Calculated properties

* L12 Ni3Si(111)/fcc Co(111) junction: r2SCAN+rVV10 work of separation 4.83 J/m², shortest distance across 2.47 Å, contact potential -0.0775 eV
* IrSi on In2AsP(110): r2SCAN with HSE06 band edges (remark: this method failed a lab check: a barrier's change between two contacts on one III–V crystal; this method failed a lab check: a barrier's change between two nitrides or other such compounds on Si or Ge) electron barrier 0.00638 eV, hole barrier 0.744 eV
* cubic YN(100)/tetragonal SnO2(100) heterojunction: r2SCAN+rVV10 with HSE06 band edges valence offset (film less substrate) 3.36 eV, conduction offset (film less substrate) 1.57 eV
* cubic GaN(110)/trigonal SrMg2As2(0001) heterojunction, fit 2: r2SCAN+rVV10 with HSE06 band edges valence offset (film less substrate) -0.800 eV, conduction offset (film less substrate) 0.346 eV
* fcc Pd(110)/orthorhombic BaH2(100) junction: r2SCAN+rVV10 (remark: this method failed a lab check: work of separation) work of separation 2.51 J/m²
* cubic ScN(100)/cubic AlAs(110) heterojunction: r2SCAN+rVV10 with HSE06 band edges valence offset (film less substrate) -0.328 eV, conduction offset (film less substrate) -1.38 eV
* cubic MgPd(111)/wurtz-stannite Cu2CdSiSe4(010) contact: r2SCAN+rVV10 with HSE06 band edges (remark: this method failed a lab check: a barrier's change between two metals on one substrate) electron barrier 0.544 eV, hole barrier 1.03 eV
* rhombohedral RbLaSe2(0001)/cubic GaAs(111)B heterojunction, fit 2: r2SCAN+rVV10 with HSE06 band edges valence offset (film less substrate) -1.60 eV, conduction offset (film less substrate) -0.0362 eV